Crystal, Symmetry, Case, Functional, Result
SmCuO3, Pm-3m, -, SevenNet-0 (machine-learned potential), formation energy -1.91 eV/atom
RbTe, Pbam, "+2.4% uniaxial strain along [100], other dimensions held", r2SCAN meta-GGA, hole eff. mass (directional harmonic avg.) 0.671 m₀; E_strained − E_unstrained 1.392 meV per atom; axial stress under uniaxial loading (tensile positive) 0.449 GPa